Calculated properties

crystal	symmetry	system	functional	computed E_gap [eV]
vanadium manganese nickel antimonide (VMnNi2Sb2)	F-43m	-	DFT-r2SCAN	0.00
lanthanum hafnium oxide (LaHfO)	Pmma	-	DFT-r2SCAN	0.00
HfTiON2	Ibca	-	r2SCANh	2.30
Ca3SnO4	P21/m	-	DFT-r2SCAN	0.90
barium magnesium phosphide (BaMg2P2)	I4/mmm	-	HSEsol	1.15
mercury tantalum oxide (HgTa4O11)	C2/c	-	r2SCANh	4.34
lutetium indium phosphide (Lu2In3P5)	P3m1	spin-unpolarized	r2SCAN+rVV10	1.27
Ca2Fe2TaN5	Cmc21	-	DFT-r2SCAN	0.91
chromium boride (Cr4B)	P4/mcc	-	DFT-r2SCAN	0.00
calcium phosphide (Ca5P8)	C2/m	-	DFT-HSE06	1.88
CsScGeSe4	I-4	-	DFT-HSE06	3.15
AgSbTeS	Pnma	-	DFT-HSE06	1.62
manganese hafnium tantalum nitride (MnHf2TaN5)	C2	-	DFT-r2SCAN	1.05
NiAl2O3(O2)	C2/c	-	r2SCAN+U	3.14
bismuth copper nickel oxide (BiCuNi2O6)	P1	-	r2SCAN+U+rVV10	0.00
NiGaO3	R3m	-	r2SCAN+U	0.00